With r2SCAN+U, we obtain for barium manganese tantalate [P$\bar{3}$m1, #164] a density ρ of 7.66 g/cc and a signed distance to the hull of all other phases (positive above) of -69 meV atom⁻¹. Measurements on it find a density of 7.709 g/cm³ (perovskite, theoretical density from lattice constants).